DFT (r2SCAN) run on Nb5Pd4P4 (I4/m) finished: mean imaginary part of the interband dielectric function from 800 to 2500 nm = 41
DFT (r2SCAN) run on hexagonal Ca6RhAg2 (P-62m) finished: imaginary part of the interband dielectric function at 3 eV = 4.9, imaginary part of the interband dielectric function at 5 eV = 2.6
DFT (r2SCAN) run on monoclinic ordered Ca3In1.5Al0.5 (P2_1/m) finished: ω_p = 1.31 eV, rms band velocity at the Fermi level = 2.39 ×10⁵ m/s, electrical resistivity times electron MFP = 75.2 ×10⁻¹⁶ Ω m², minimum unscreened plasma frequency = 1.19 eV, maximum Drude plasma frequency = 1.38 eV, resistivity × MFP along the best axis = 65.9 ×10⁻¹⁶ Ω m²
r2SCAN+rVV10 run on tetragonal Ba2Sr5Bi3O2 (I4/mmm) finished: mean atoms-in-molecules (AIM) charge on Ba = 1.16 e, mean atoms-in-molecules (AIM) charge on Sr = 1.37 e, mean atoms-in-molecules (AIM) charge on Bi = -2.03 e, mean atoms-in-molecules (AIM) charge on O = -1.55 e
r2SCAN+rVV10 run on trigonal Cs2KI3 (P-3m1) finished: energy above the hull (EAH) = 34 meV atom⁻¹, cohesive energy (E_coh) = 2.87 eV/atom, mass per unit volume = 3.67 g cm⁻³, energy of formation including the spin-orbit interaction = -1.719 eV/atom
DFT (r2SCAN) run on Ac2SnS5 (Pbam) finished: energy above the hull (EAH) = 0.0 meV atom⁻¹, cohesive energy (E_coh) = 4.93 eV/atom, mass per unit volume = 6.21 g cm⁻³, energy of formation including the spin-orbit interaction = -1.792 eV/atom
r2SCAN+U run on orthorhombic Cr2ZrSbO8 (Cmmm) finished: ε_1 at 633 nm = 4.0, imaginary permittivity ε″ at 633 nm = 0.41
DFT (r2SCAN) run on tetragonal Ca2Au4Ga3Ge (P-4m2) finished: average volume per atom = 20.4 Å³ per atom